Ta2Se5 in C2/m; rSCAN (remark: doubtful: it includes the strain energy of another functional's geometry); formation energy -0.55 eV per atom
SrSbAs in P3m1; SevenNet-l3i5 (machine-learned potential) (remark: doubtful); formation energy -0.58 eV per atom
Hf$_4$Al$_3$ in P6/mmm; r2SCAN; formation energy -0.45 eV per atom
CaMgGa$_2$ in Fm$\bar{3}$m; HSE06 (remark: doubtful: it includes the strain energy of another functional's geometry); formation energy -0.31 eV per atom
SbGa2Al3As6 in P3m1; PBEsol+SOC; formation energy -0.21 eV per atom
Y$_4$Se$_3$S$_3$ in Pmc2$_1$; HSE06; formation energy -2.22 eV per atom
Ni2AuIn in P4/mmm; rev-vdW-DF2; formation energy -0.12 eV per atom
In2PBi in P3m1; LDA; formation energy -0.01 eV per atom
LaLuScAg$_3$ in I4/mmm; HSE06; formation energy -0.28 eV per atom
CsRbAu$_2$F$_8$ in Imm2; SevenNet-0 (machine-learned potential); formation energy -1.73 eV per atom
Ag$_2$MgHgF$_6$ in R$\bar{3}$; SCAN+rVV10; formation energy -2.07 eV per atom
AgBGeO$_4$ in I$\bar{4}$; PBEsol+D3(BJ) (remark: doubtful: it includes the strain energy of another functional's geometry); formation energy -1.56 eV per atom
PdSnS$_2$ in R$\bar{3}$m; PET-OMAD-S (machine-learned potential); formation energy -0.37 eV per atom
Pt$_3$C in R$\bar{3}$c; r2SCAN; formation energy 0.36 eV per atom
AgAu$_2$Al in P6$_3$/mmc; PBEsol; formation energy -0.20 eV per atom
PbSiO$_4$ in P222$_1$; r²SCAN+rVV10 (remark: doubtful: it relaxed to a cell whose proportions differ from the given one's by over 8%); formation energy -1.77 eV per atom
RbNaCdSnCl$_6$ in R3; vdW-DF3-opt2; formation energy -1.54 eV per atom
ZnC$_2$N$_2$S$_2$ in C2/m; HSE06 (remark: doubtful: it includes the strain energy of another functional's geometry); formation energy 0.08 eV per atom
W$_4$PdSi$_5$ in P4/mmm; MS-B86bl (remark: doubtful: it includes the strain energy of another functional's geometry); formation energy 0.04 eV per atom
AgGaCl$_4$ in I$\bar{4}$; r2SCAN; formation energy -1.11 eV per atom
Ca$_2$OSe in I$\bar{4}$2d; r2SCAN; formation energy -2.55 eV per atom
Zr$_3$Nb$_2$TiN$_6$ in P3m1; r2SCAN; formation energy -1.64 eV per atom
CaIrCuZn in R3m; HSE06; formation energy -0.22 eV per atom
pyrite-type MgSe$_2$; PBEsol; formation energy -0.84 eV per atom